r²SCAN gives Y4B (R-3m, no. 166) a mass density of 4.21 g/cm^3, an energy relative to competing phases of 189 meV/atom, a cohesive energy per atom of 4.53 eV atom⁻¹ and a density of states at the Fermi level of 0.68 per eV per atom.
r2SCAN+rVV10 predicts that AgFe5Se2 (Amm2, no. 38) has a mass density of 6.71 g/cm^3, an energy relative to competing phases of 188 meV/atom, a cohesive energy per atom of 4.15 eV atom⁻¹ and a density of states at the Fermi level of 0.51 per eV per atom.